Calculated properties

magnesium acetylide (MgC2) (P42/mnm, tetragonal), Ir replacing Mg (IrMg), 1 in 16 by MACE-MPA-0 (machine-learned potential) -> substitution energy 2.64 eV
InAl3P2As2 (Cm), (010) surface, 8.0 Å film by DFT (r2SCAN) -> surface energy 0.84 J/m²
Fr2Pd3Te4 (Fmmm, orthorhombic) by DFT (PBEsol) -> calculated band gap 0.63 eV
Ti10CuSb5 (C2, monoclinic), neutral H interstitial (H_i), 32-atom cell by optPBE-vdW -> density of states within about 0.4 eV of the Fermi level 0.938 states/eV per atom
In3GaP2Sb2 (R3m, rhombohedral) by r²SCAN+D3(BJ)-ATM -> calculated band gap 0.00 eV
Hf2TiGa2 (P4/mbm, tetragonal), (100) face, 3.5 Å film by hybrid DFT (HSE06) -> calculated band gap 0.00 eV
CrAg7 (Fm-3m, cubic) by r²SCAN+rVV10 -> density of states within about 0.4 eV of the Fermi level 0.288 states/eV per atom, spin polarisation near the Fermi level -9.20 %, largest spin moment on one atom 4.173 μB
Pd8GaGe2 (Immm) by PET-MAD-S 1.6 (machine-learned potential) -> volume 15.1 Å³ per atom